Computed values

GGA-PBEsol run on NaAgYInI6 [R3], +2% (0001) biaxial strain finished: theoretical smallest direct gap = 2.258 eV